First-principles data

Crystal; Space group; Case; Method; Remark; Result
hydroxylated anatase TiO₂(001) surface (4.7 terminal OH/nm²); -; "surface Ti atom (bonded to 6 O; 1.5 Å below the adsorbate-free surface's top heavy atom) beside intact adsorbed Si(nPr)Cl3, adsorbed at a surface density of 0.78 × 10¹⁴ per cm²"; PBEsol ΔSCF on r2SCAN+rVV10 geometries; "its lab check passed, but had no case like this; the real surface's full reconstruction is left out; less sure, as electrons probably drifted into a level that the hole pulls down; less sure for a transition metal in a compound"; Ti 2p3/2 binding energy shift relative to the substrate peak -0.16 eV
indium gallium oxide (amorphous, 1 In per 2 Ga); -; "Ga atom (bonded to 4 O; 3.05 Å from the defect) at an O vacancy holding two H (charge 0; as two H on metals; the missing O was bonded to 2 Ga; nearest metals Ga at 1.7 Å, Ga at 1.9 Å, Ga at 2.6 Å, In at 3.4 Å and In at 3.5 Å)"; DFT (r2SCAN); "not checked against measurements; a learned potential made the glass; includes a lasting rearrangement of the glass; with the core hole its sign may differ"; "initial-state contribution to the Ga 1s binding energy shift from the average over Ga atoms in the defect-free film -0.13 eV; initial-state gallium 1s core-electron binding energy minus that of the same atom without the defect 0.03 eV"
pyridine adsorbed on graphite(0001); -; coverage 0.77 per nm², intact; RPBE-D3//r2SCAN+rVV10; -; adsorption energy, negative when adsorption is favourable -0.44 eV
Si-H bond scission in SiH₂(SiH₃)-H by F⁻ and NH₄⁺ in aqueous solution (model of silicon); -; 3 extra explicit H2O, [preassociated etchant] = 1 M, associative mechanism; ωB97M-V/SMD//B3LYP-D4; this method missed its lab check; "reactant complex (RC) electronic energy relative to infinitely separated reactants -19.4 kJ mol⁻¹; relative electronic energy of TS1 (Si–F bond forming, separated reactants = 0) 6.8 kJ mol⁻¹; adduct-intermediate electronic energy measured from the reactants at infinite separation 1.7 kJ mol⁻¹; ΔE_el(TS2, Si–H cleavage + H transfer) vs. separated reactants 53.4 kJ mol⁻¹; product complex (PC) electronic energy relative to infinitely separated reactants -54.6 kJ mol⁻¹"
intermetallic Ag₃Sn; #59; (001) cleavage, D0_a, b < c < a, cleavage between layers d = 1.75 Å apart, Ag and Sn both in the outermost layer of each face; RPBE on rescaled r2SCAN geometries; not checked against measurements; "relaxed cleavage energy (sum over both faces, 1×1 cell) 0.894 J/m^2; unrelaxed cleavage energy (total for both faces) 0.923 J/m^2; ideal cleavage strength (rigid separation, estimated at the opening where the r2SCAN stress peaks) 6.78 GPa"
NH₂-terminated α-cristobalite SiO₂(101) (4.9 NH₂/nm²); -; "band of the Hf-N stretch of N bonded to two C and Hf (mixed with the rock of CH3 bonded to C; rock of CH3 bonded to N; the higher in wavenumber of 2 such; 2 modes per cell) at the reacting site after the step N-H* + Hf(NEtMe)4 → N-Hf(NEtMe)3* + HNEtMe, cell covering 1.6 square nanometres"; r2SCAN+rVV10; "such values missed their lab check in r2SCAN+rVV10; one of several forms of this termination; the product may have lower forms"; "harmonic freq. (intensity-weighted avg.) 567 cm-1; harmonic vibrational frequency upon H-to-D isotopic substitution 489 cm-1"
decomposition AlH(CH₃)₂Cl* → AlH(CH₃)Cl* + CH₃* on CuAl(001) in its η2 phase (Al/Cu-terminated, axes b < c < a); -; -; RPBE//rev-vdW-DF2; -; activation barrier relative to the adsorbed reactant 0.43 eV
amorphous oxide with a metal composition of In:Ga:Zn = 1:4:1; -; "O atom (bonded to 1 In, 1 Ga and 1 Zn; 2.66 Å from the defect) at interstitial H (charge -1; as H on metal; nearest metals In at 1.8 Å, Ga at 2.2 Å, Ga at 2.5 Å, Ga at 2.7 Å and In at 2.8 Å)"; HSE06 on r2SCAN geometries; "such values missed their lab check; a learned potential made the glass; usually not the lowest form at this charge; includes a lasting rearrangement of the glass"; ¹⁷O QCC (C_Q) 4.65 MHz
bare monoclinic-phase HfO₂ (-111) substrate; -; "surface Hf atom (bonded to 6 O, and to Cl of the adsorbate; 1.4 Å below the adsorbate-free surface's top heavy atom) beside intact adsorbed Cl2, adsorbed at a surface density of 0.76 × 10¹⁴ per cm²"; PBEsol ΔSCF on r2SCAN+rVV10 geometries; "its lab check passed, but had no case like this; at best metastable, as a reacted form is lower; less sure for a transition metal in a compound"; Hf 4f7/2 binding energy shift relative to the substrate peak 0.04 eV
an As vacancy near the interface of pseudomorphic In0.5Ga0.5As on InP(001); -; 6.6 Å into the In0.5Ga0.5As from interface 1, at a site bonded to 2 Ga + 2 In; DFT (r2SCAN); "one site in one model; not converged with the cell's size; the same calculation in HSE06 missed its lab check"; "disproportionation energy U_eff for 2 D^q → D^(q+1) + D^(q−1), q = 0 -0.06 eV; disproportionation energy U_eff for 2 D^q → D^(q+1) + D^(q−1), q = -1 0.41 eV"
indium gallium oxide (amorphous, 2 In per 1 Ga); -; "O atom (bonded to 3 In and 1 Ga; 3.13 Å from the defect) at an O vacancy holding one H (charge +1; as H on metal; the missing O was bonded to 2 In and 1 Ga; nearest metals Ga at 1.9 Å, In at 2.3 Å, In at 2.6 Å, In at 3.2 Å and In at 3.4 Å)"; LAK on r2SCAN geometries; "such values missed their lab check; a learned potential made the glass"; ¹⁷O QCC (C_Q) 2.88 MHz
zinc-blende InP; F-43m; Ga on P's site, charge 0, spin 1, about C3v symmetry, nucleus: P with 4 In at 2.56 to 2.57 Å, 4.18 Å from the atom with the most spin, mean of 6 alike; hybrid DFT (HSE06); the ground state is unsure; "∫(ρ↑ − ρ↓) dV over the atom's Voronoi cell 0.070 electrons; net s-electron spin within the atom's projector augmented-wave sphere 0.004 electrons; atomic p spin population ρ_p (PAW sphere) 0.037 electrons; N_d↑ − N_d↓ in the atom's PAW sphere 0.001 electrons"